Calculated properties

Formula, Space group, Theory, Result
Ru2TaIn, P4/mmm, r²SCAN, avg. Bader charge (Ru) -0.96 e; avg. Bader charge (Ta) 1.43 e; avg. Bader charge (In) 0.48 e
C₁₄H₁₈Cu₂N₂O₁₄, No. 2, r2SCAN+rVV10 shifted to the HSE06 gap, energy at which direct absorption first reaches 1 per micrometre 3.73 eV; calculated absorption edge offset above E_g 0.01 eV; energy at which direct absorption first reaches 10 per micrometre 4.25 eV; α_dir(589 nm) 0.00 per μm; ideal PCE at 0.5 μm absorber thickness (direct transitions only) 0.2 %
Cu₄P₂Sc, No. 136, r²SCAN, enthalpy of formation -0.54 eV atom⁻¹
Sb₂Si₂Zr₅, No. 64, r²SCAN, ⟨ε_2^inter⟩ (800–2500 nm) 37